Formula & Symmetry & Theory & Theoretical density [g/cc] & Average nearest-neighbor distance [Å] & Lattice parameter along the a axis [Å] & c-axis length [Å] & Mean distance between the lithium site and the 4 closest atoms [Å] \\
\hline
LiGeP$_{2}$ & I$\bar{4}$2d & DFT-r2SCAN & 2.838 & 2.358 & 5.822 & 9.773 & 2.471 \\